First-principles data

Formula; Space group; System; Method; Remark; Result
CsMnO6At; P312, #149; neutral point defect Cu_i, supercell of 27 atoms; HSEsol; -; "calculated widest gap near the Fermi level 1.209 eV; calculated gap between filled and empty levels 0.000 eV; net spin moment of the cell 8 μB; largest spin moment on one atom 2.870 μB"
Zr8CO3; C2/m, #12; neutral point defect Va_Zr (site 1 of 3), 36-atom supercell, referenced to the pure elements; MACE-MPA-0 (machine-learned potential); -; formation energy 2.76 eV
In3Ga4AlSb8; Pm; Se substituting for Sb (site 1 of 8), 1 in 16; r²SCAN; doubtful; substitution energy -0.18 eV
Mg2Ga2S2Se3; P-3m1; -; r2SCAN+rVV10; -; volume 22.0 Å³/atom
BaPb5HfO8; Immm; -; r²SCAN; -; hole mass (harmonic mean over directions) 0.403 m_e
ordered SrSe0.75Te0.25; I4/mmm, #139; -; PBEsol; -; formation energy -1.96 eV/atom
Ge6C; R3m, #160; -; r2SCAN+rVV10; -; density of states within about 0.4 eV of the Fermi level 0.079 states/eV per atom
MgSnN2; -; (100) film, about 9 Å thick ({10-10} on the underlying hexagonal axes); MGGAC; -; ionization potential 5.01 eV